Simulation summary

Cl on C's site next to interstitial O in 4H-SiC in P63mc (4H polytype, charge 0, spin 1/2, on the quasi-cubic site of C, about Cs symmetry, nucleus: Si with 3 C at 1.85 Å, 1 Cl at 2.21 Å and 2 Si at 2.59 Å, with the most spin) was studied in HSE06 (remark: the isotropic part lacks core polarization), where its principal ²⁹Si hyperfine value (smallest in size) equals -131 MHz, its principal ²⁹Si hyperfine value (middle in size) equals -131 MHz and its principal ²⁹Si hyperfine value (largest in size) equals -269 MHz.
the Li + Hg system (two neutral atoms in free space) (lowest state found, impact parameter b = 0, vs. Ecm) was studied in scalar-relativistic r2SCAN (remark: not checked against measurements), where its distance of closest approach (at 1 eV) equals 1.978 Å, its distance of closest approach (at 3 eV) equals 1.702 Å, its distance of closest approach (at 10 eV) equals 1.357 Å, its distance of closest approach (at 30 eV) equals 1.064 Å, its distance of closest approach (at 100 eV) equals 0.780 Å and its distance of closest approach (at 300 eV) equals 0.554 Å.
Within r2SCAN+rVV10, one CO2 molecule in SiBCN (amorphous, 8 at% H, model formula Si28B24N54C8H10) (most favorable site in one cell, center to nearest glass atom 2.78 Å before insertion, shortest contact after insertion 2.41 Å for O–H, no thermal motion) (remark: the glass is a bond-switching model; for the intact gas, which may also react with the glass) is found to have a harmonic wavenumber of the guest with the glass held still (highest mode) of 2400 cm-1, a harmonic wavenumber of the guest with the glass held still (2nd highest mode) of 1350 cm-1, a harmonic wavenumber of the guest with the glass held still (3rd highest mode) of 640 cm-1, a harmonic wavenumber of the guest with the glass held still (4th highest mode) of 630 cm-1, a harmonic wavenumber of the guest with the glass held still (5th highest mode) of 80 cm-1 and a harmonic wavenumber of the guest with the glass held still (6th highest mode) of 70 cm-1.
the gas-phase dissociative ionization e⁻ + Mo(NtBu)(OH)2 → Mo(NtBu)(OH) + OH⁺ + 2 e⁻ was studied in B2GP-PLYP-D3(BJ)//ωB97X-D3(BJ) (remark: not checked against measurements; a ground state's spin is unsure), where its thermochemical threshold energy at 0 K equals 17.31 eV.
An O atom (bonded to 2 In, 1 Ga and 1 Zn; 3.75 Å from the defect) at interstitial H (charge -1; as a hydroxyl; nearest metals In at 2.3 Å, Ga at 2.5 Å, In at 2.5 Å, Ga at 2.8 Å and Zn at 3.0 Å) in a-InGaZnO4 model prepared by cooling at 3 K/ps was studied in r2SCAN (remark: such values missed their lab check; a learned potential made the glass; metals trap two of the electrons, and in HSE06 such forms are almost never as stable as charge +1), where its quadrupole coupling C_Q of ¹⁷O equals -3.51 MHz and its field-gradient asymmetry η equals 0.17.
Within transition-state theory on r2SCAN+rVV10, the reaction OH* + CF3C2H4SH → C3H4F3S* + H2O on amorphous HfO2 with 6.7 OH per nm² (1.19 nm² cell, gas at 10 Pa) (remark: this method missed its lab check on sticking probabilities; one patch of a glass that a learned potential made; with estimated vibrations) is found to have a log10 of the prefactor of the reaction from the adsorbed state in s⁻¹ (250 °C) of 13.6 and a log10 of the rate constant of the reaction from the adsorbed state in s⁻¹ (250 °C) of 12.9.
Within RPBE on r2SCAN+rVV10 geometries, one tin atom on an unsupported 1T-phase HfSe2 monolayer with one selenium vacancy on the upper side (remark: the same calculation in r2SCAN+rVV10 missed its lab check) is found to have a binding energy (at its deepest site, against the free atom, positive if bound) of 2.34 eV, an energy relative to the free atom (at the transition state for passing through) of 0.82 eV, an energy relative to an adatom on the pristine sheet (at its deepest site) of -0.72 eV and an energy relative to an adatom on the pristine sheet (at the transition state for passing through) of 2.44 eV.
the reaction CH3N(CH)CH2* → CH3N(CH)CH* + H* on Al/Ir-terminated IrAl(110) was studied in rev-vdW-DF2, where its C-H distance in the transition state (breaking bond) equals 1.52 Å, its magnitude of the transition state's imaginary frequency (rigid slab) equals 845 cm-1, its net Bader charge on the adsorbate in the transition state equals -0.56 e and its zero-point correction to the forward barrier equals -0.14 eV.
Within ωB97M-V//PBE0-D3(BJ), gaseous WO2 (remark: spin-contaminated) is found to have a ground-state spin multiplicity of 1.
The band of the symmetric Ru-C stretch of CH3 bonded to three Ru (mixed with the skeletal bend at Ru bonded to C and 9 Ru; one mode per cell) at the reacting site before the step Me* + H* → CH4 (earlier: CH4 dissociates at a bond to H) on Ru(0001) with no preadsorbed species (A_cell = 1.0 nm²) was studied in PBEsol (remark: not checked against measurements), where its infrared intensity (per cell, field normal to the surface) equals 0.0 km/mol.
Within harmonic transition-state theory on rev-vdW-DF2, the reaction cyclo[C(CH2CH3)CH2CH2CH2CH]* → cyclo[C(CH2CH3)CH2CH2CHCH]* + H* on Ni(111) (remark: this method missed its lab check on barriers) is found to have a log10 of the forward rate constant in s⁻¹ (200 °C) of 10.9, a log10 of the forward rate constant in s⁻¹ (300 °C) of 11.3, a log10 of the forward rate constant in s⁻¹ (400 °C) of 11.6, a log10 of the backward rate constant in s⁻¹ (300 °C, per site at unit coverages) of 7.7 and a log10 of the reaction probability per collision from the gas (300 °C) of 0.0.
the N + Au system (two neutral atoms in free space) (energetically lowest electronic state obtained) was studied in scalar-relativistic r2SCAN, where its highest occupied orbital energy (1.1 Å apart) equals -4.96 eV, its highest occupied orbital energy (1.2 Å apart) equals -5.23 eV, its highest occupied orbital energy (1.3 Å apart) equals -5.56 eV, its highest occupied orbital energy (1.4 Å apart) equals -5.88 eV, its highest occupied orbital energy (1.5 Å apart) equals -6.18 eV and its highest occupied orbital energy (1.6 Å apart) equals -6.45 eV.
Within PBEsol, polar orthorhombic (Pca21) Hf0.5Zr0.5O2 with Be on 9.38% of the cation sites and compensating vacancies on 4.69% of the O sites (stress-free, one quasi-random Zr15Hf14Be3O61 cell) (remark: not checked against measurements) is found to have a mean optical permittivity of 5.07.
Within r2SCAN+rVV10, atomic N adsorbed on α-quartz SiO2(0001) with 9.7 geminal silanols per nm² (coverage 0.70 per nm², reacted: NOH (with OH from the surface, on Si)) (remark: this method missed its lab check; other products may be lower) is found to have a reactive adsorption energy from the gas (negative if exothermic) of -0.91 eV.
Interstitial Pt in C in Fd-3m (with the pure elements as reservoirs) was studied in rev-vdW-DF2 with HSE06 band edges (remark: a lower state may be missing; not converged with the cell's size; not checked against measurements), where its formation energy with Fermi level in mid gap equals 22.94 eV and its most stable charge with Fermi level in mid gap equals 0.00 e.
Ca/Ti co-substituted wurtzite GaN with cation-site fractions of 8.33% Ca and 8.33% Ti ((0001) layer biaxially strained by +2%, one quasi-random Ga40Ca4Ti4N48 structure, one polar domain) was studied in r2SCAN+rVV10, where its clamped-ion piezoelectric constant e33 equals -0.80 C/m², its internal-strain part of the piezoelectric constant e33 equals 2.25 C/m² and its clamped-ion elastic constant C33 equals 383 GPa.
Pt(111) with one Pt atom 2.3 Å below the surface replaced by Ru was studied in BEEF-vdW on rescaled rev-vdW-DF2 geometries (remark: the same calculation in rev-vdW-DF2 missed its lab check on pure metals), where its substitution energy (Ru taken from solid Ru, Pt returned to solid Pt) equals 0.06 eV and its segregation energy (from the like site 4.6 Å deep, negative if this site is favored) equals 0.01 eV.
the gas-phase dissociative electron attachment e⁻ + RuO2Cl2 → RuOCl2 + O⁻ was studied in CCSD(T)//ωB97X-D3(BJ) (remark: not checked against measurements; some of this molecule's thresholds have a large triples correction; a ground state's spin is unsure; spin-contaminated), where its thermochemical threshold energy at 0 K equals 2.53 eV.
Within r2SCAN+rVV10, an unsupported (001) nanosheet comprising 6 cationic layers of orthorhombic Pbcn-ZrO2 (indexing cell 5.0 Å × 5.6 Å × 5.2 Å, H2O uptake of 1 per 28 Å² per side) (remark: not checked against measurements; the Pbcn crystal isn't quite a minimum; it may have no barrier to the lower form; sensitive to the arrangement of H; only metastable; the k-mesh can miss a band edge) is found to have an electron affinity (from the bulk band edge, mean of both faces) of 1.74 eV.
Within r2SCAN, slip by 1/3[1-100] on (0001) in aluminum nitride in P63mc (glide set, free-electron concentration of 2×10²⁰ cm⁻³) (remark: not checked against measurements) is found to have a unstable stacking fault energy (relaxed only along the normal) of 2449 mJ/m², a fraction of the slip at the energy's maximum (relaxed only along the normal) of 0.5, a greatest restoring stress (relaxed only along the normal) of 42.74 GPa and a fault energy after the whole slip (relaxed only along the normal) of 172 mJ/m².
Within rev-vdW-DF2, NH(ads) on δ-Ni2Si(100), Ni termination, axes chosen so that b < a < c (lateral cell area: 1.05 nm²) (remark: the surface itself rearranges) is found to have a work function (11.5 per nm²) of 3.85 eV, a mean Bader charge per adsorbate (11.5 per nm²) of -1.16 e, a work function (13.4 per nm²) of 3.88 eV and a mean Bader charge per adsorbate (13.4 per nm²) of -1.14 e.
Off-center F on Al's site in Mo3Al in Pm-3n was studied in r2SCAN, where its relaxation volume (216-site supercell) equals 0.0 Å³, its distance from the defect atom to the nearest Mo atom equals 2.14 Å, its displacement of the F defect atom from the center of its site equals 0.91 Å and its Bader charge of the F defect atom equals -0.78 e.
Within RPBE on r2SCAN geometries, a substitutional Ag impurity at the Ni site (Ag_Ni) in nickel monosilicide in Pnma (element-rich limits at μi = μi(pure element) or where a vacancy formation energy reaches zero, other compounds neglected) (remark: not checked against measurements) is found to have a solution energy (Ni-rich, Ag from bulk Ag) of 2.43 eV and a solution energy (Si-rich, Ag from bulk Ag) of 1.50 eV.
oxygen-deficient tetragonal Hf0.5Zr0.5O2 (P42/nmc), 1.56% of O sites vacant with no charge compensation (σ = 0, single SQS configuration, Hf16Zr16O63) was studied in LDA (remark: not checked against measurements), where its shortest edge of the pseudocubic cell equals 5.015 Å, its middle edge of the pseudocubic cell equals 5.015 Å and its longest edge of the pseudocubic cell equals 5.103 Å.
Within ωB97X-D3(BJ), gaseous V(SH) (name: (sulfanyl)vanadium) is found to have a Hirshfeld charge on the V atom of 0.25 e, a Hirshfeld charge on the sulfanyl ligand of -0.25 e, a Hirshfeld spin population on the V atom of 3.96 and a Hirshfeld spin population on the sulfanyl ligand of 0.04.
Within r2SCAN-D4/SMD//B3LYP-D4 with no outer waters, the aqueous conversion of [Sc(C2O4)(H2O)5]⁺ (capped trigonal prismatic, singlet, ligand bound by 2 carboxyl O) to [Sc(C2O4)(H2O)4]⁺ (octahedral, singlet, ligand bound by 2 carboxyl O) (balanced by liquid water; ligand, in any protonation state: oxalate) (remark: not checked against measurements) is found to have a standard Gibbs energy change at 25 °C of 7.2 kJ/mol.
the gas-phase dissociation Ta(iPr)F4 → Ta(iPr)F3 + F was studied in PBE0-D3(BJ)//ωB97X-D3(BJ) (remark: not checked against measurements), where its bond dissociation energy at 0 K equals 5.93 eV.
Within transition-state theory on r2SCAN+rVV10, the reaction aniline → NHPh* + H* (by N-H scission) on Cu (111), bare (0.88 nm² supercell, gas pressure 10 Pa) (remark: this method missed its lab check on sticking probabilities; assumes that the H is carried off) is found to have a log10 of the net rate per site in s⁻¹, ignoring competing reactions (150 °C) of 0.3, a log10 of the net rate per site in s⁻¹, ignoring competing reactions (250 °C) of 0.4, a log10 of the net rate per site in s⁻¹, ignoring competing reactions (350 °C) of 0.3 and a log10 of the net rate per site in s⁻¹, ignoring competing reactions (450 °C) of 0.3.
Within binary-encounter-Bethe (BEB) theory on Hartree-Fock orbitals with an ωB97M-V threshold, gaseous GeF3I (name: trifluoroiodogermane) (remark: not checked against measurements) is found to have an electron-impact ionization rate coefficient (Maxwellian electrons, kT = 2 eV) of 1.8e-16 m³/s, an electron-impact ionization rate coefficient (Maxwellian electrons, kT = 3 eV) of 1.6e-15 m³/s, an electron-impact ionization rate coefficient (Maxwellian electrons, kT = 5 eV) of 1.1e-14 m³/s and an electron-impact ionization rate coefficient (Maxwellian electrons, kT = 10 eV) of 5.9e-14 m³/s.
Within PBEsol, the band of the antisymmetric deformation of CH3 bonded to O (mixed with the antisymmetric deformation of CH3 bonded to C; 2 modes per cell) at the reacting site after the step N-H* + Hf(MeCp)2Me(OMe) → N-Hf(MeCp)2(OMe)* + CH4 on (0001) face of beta-Si3N4 carrying 6.0 NH2 sites and 6.0 NH sites per nm² (A_cell = 1.5 nm²) (remark: not checked against measurements; the product may have lower forms) is found to have an infrared intensity (per cell, field normal to the surface) of 6.4 km/mol.
Interstitial Ga in diamond cubic Si in Fd-3m (in its lowest form at each charge) was studied in HSE06, where its relaxation volume (charge +1, Fermi level at the valence band top) equals 14.9 Å³, its relaxation volume (charge +1, Fermi level at the conduction band bottom) equals 12.1 Å³, its slope of the formation energy with tensile biaxial strain in the (001) plane (charge +1, Fermi level at the valence band top) equals -115 meV/% and its slope of the formation energy with tensile strain under uniaxial stress along [110] (charge +1, Fermi level at the valence band top) equals -54 meV/%.
The reaction Si(OH)(OtBu)3 → Si(OtBu)3* + OH* (Si(OH)(OtBu)3 = tris(tert-butoxy)(hydroxy)silane) on bare Mo(110) (1.12 nm² cell) was studied in rev-vdW-DF2//r2SCAN+rVV10 (remark: r2SCAN+rVV10 missed its lab check on barriers; crowded by its periodic images), where its transition-state energy (relative to the separated reactants) equals -1.58 eV.